Calculated properties

| Crystal | Symmetry | Functional | Elastic constant C44 [GPa] | Poisson's ratio (Hill average) | Longitudinal speed of sound in a polycrystal [km/s] | Transverse speed of sound in a polycrystal [km/s] | Elastic Debye temperature [K] |
|---|---|---|---|---|---|---|---|
| FePdMg2N | No. 123 | MACE-MPA-0 (machine-learned potential) | 56.50 | 0.295 | 5.325 | 2.870 | 402.3 |